Simulation summary

NaAlSi6O(CN2)4N6 (P21, monoclinic) | r²SCAN | calculated minimum direct energy gap 4.85 eV
Mo3Si4 (I4/mmm) | r²SCAN | ρ_calc 6.94 g cm⁻³ | energy relative to the most stable decomposition products 34 meV/atom | atomization energy per atom 5.48 eV atom⁻¹ | DOS(E_F) 0.24 per eV per atom
CuAlSi2As4 (Pc, monoclinic) | HSE06 | calculated band gap 1.36 eV
lithium barium gallium phosphide (LiBaGaP2) (I-4m2, tetragonal) | r²SCAN | net spin moment 0.00 Bohr magnetons per atom
Hf4B2N3 (P-3m1, trigonal), spin-orbit: if heavy | the Boltzmann equation for a metal (on r2SCAN's electron-phonon coupling, with PBEsol's spin-orbit correction) | intrinsic (phonon-limited) resistivity ρ at 300 K 23.25 μΩ·cm | electrical resistivity due to phonon scattering at 300 K in the direction of highest conductivity (r²SCAN plus any spin-orbit coupling correction) 21.85 μΩ·cm | ratio of worst-direction to best-direction resistivity in r2SCAN, after any SOC correction 1.22 | conduction-electron mean free path at 300 K calculated with r2SCAN plus any correction for spin-orbit interaction 5.0 nm | electron Drude lifetime τ_D at T = 300 K from r2SCAN, with spin–orbit correction if any 5.4 fs | electrical resistivity of a square nanowire 8 nm wide at 300 K (r2SCAN, with any SOC correction) 34.5 μΩ·cm
ruthenium titanium germanide (Ru2TiGe) (P63/mmc, hexagonal) | r²SCAN | E_f -0.33 eV atom⁻¹
K2UO4 (I4/mmm) | AMSET (on r2SCAN's bands) | photodiode electron mobility μ_n 0.8 cm²/Vs | μ_h (photodiode) 3.9 cm²/Vs
ZnGa2GeN4 (Pmn21, orthorhombic) | r2SCAN+rVV10 | ρ_calc 6.14 g cm⁻³ | atomization energy per atom 4.43 eV atom⁻¹
copper aluminum germanide (CuAl6Ge2) (P-62m, hexagonal) | r²SCAN | net spin moment 0.00 Bohr magnetons per atom
PbP2N4 (Ama2) | r²SCAN | volume per atom 12.5 Å3/atom
KHf4(CN2)2F13 (P-421m) | r²SCAN | volume per atom 13.8 Å3/atom
MgPo (P63/mmc, hexagonal), temperature: 900, bands: hse06, carriers: electrons, doping: 19 | r2SCAN's bands fitted to HSE06's (with spin-orbit coupling) | HSE06+SOC band gap of the bands used 0.10 eV
cesium indium arsenide (Cs2In2As3) (C2/m, monoclinic) | r²SCAN | net spin moment 0.00 Bohr magnetons per atom
RbMg3AuTe4 (R-3m) | HSEsol | calculated minimum direct energy gap 2.34 eV | calculated fundamental gap including spin–orbit effects 2.05 eV | ρ_calc 4.63 g cm⁻³ | energy relative to the most stable decomposition products 19 meV/atom
indium tin oxide (In3SnO6) (Ia-3, cubic) | r²SCAN | volume per atom 13.4 Å3/atom
BaTiOF4 (C2/c, monoclinic) | r2SCANh, of the electrons alone, at long wavelengths | refractive index anisotropy (Δn) 0.369 | n 1.738